First-principles data

Q: What does LAK on r2SCAN geometries give for an O atom (bonded to 2 In and 1 Zn at 1.97 to 2.14 Å) in melt-quenched amorphous InGaZnO₄ (quench rate 3 K/ps) (defect-free quenched configuration #7) (remark: such values missed their lab check; a learned potential made the glass; the sign means little, as η is near 1)?
A: The ¹⁷O NMR quadrupolar coupling parameter C_Q is -3.55 MHz.

Q: What does LAK on r2SCAN geometries give for an O atom (bonded to 2 In and 1 Zn at 1.88 to 2.19 Å) in amorphous multicomponent oxide with In, Ga and Zn cations in a mole ratio of 2:1:1 (defect-free quenched configuration #4) (remark: such values missed their lab check; a learned potential made the glass)?
A: The ¹⁷O NMR quadrupolar coupling parameter C_Q is 4.59 MHz.

Q: What does r2SCAN give for an O atom (bonded to 1 In and 2 Ga at 1.84 to 2.29 Å) in non-crystalline In-Ga oxide of metal composition In:Ga = 3:1 (defect-free quenched configuration #4) (remark: such values missed their lab check; a learned potential made the glass)?
A: The ¹⁷O NMR quadrupolar coupling parameter C_Q is 5.74 MHz and the asymmetry parameter η of the electric field gradient tensor is 0.26.

Task: estimate the HSE06 on r2SCAN geometries result for an O atom (bonded to 1 In and 2 Ga; 2.92 Å from the defect) at interstitial H (charge -1; as a hydroxyl; nearest metals Ga at 2.4 Å, In at 2.6 Å, Ga at 2.9 Å, Ga at 3.0 Å and Ga at 3.1 Å) in non-crystalline In-Ga oxide of metal composition In:Ga = 1:1 (remark: such values missed their lab check; a learned potential made the glass; metals trap two of the electrons, and in HSE06 such forms are almost never as stable as charge +1; includes a lasting rearrangement of the glass).
Answer: ¹⁷O NMR quadrupolar coupling parameter C_Q 5.97 MHz